Sc2TeO6 in P42/mnm, interstitial scandium
functional: DD-RSH-CAM
trap level E_t − E_v (3+/1+): 3.28 eV
trap depth E_c − E_t (3+/1+): 2.67 eV
trap level E_t − E_v (1+/1−): 4.03 eV
trap depth E_c − E_t (1+/1−): 1.92 eV

Cu3TaTe4 in P-43m, substitutional dysprosium on the copper site
functional: r²SCAN+rVV10 with HSE06 band edges
number of unpaired electrons outside 4f shells in charge state +2: 0.00
number of unpaired electrons outside 4f shells in charge state +1: 1
number of unpaired electrons outside 4f shells in charge state -1: 1